Calculated properties

first transition state for Sn–O bond cleavage in Sn(OH)3-OSn(OH)3 (SnO2 cluster model) by HF in water, 4 further explicit waters, etchant at 1 mol/L, a path on which the metal first binds the new group; at this point: Sn-F forms and H transfer; B3LYP-D4/C-PCM; Sn–O distance to the leaving group: 2.153 Å; magnitude of the imaginary frequency ν‡: 48 1/cm; d(Sn–F) of the forming bond: 3.273 Å; ∠(forming bond, bond to LG): 89 deg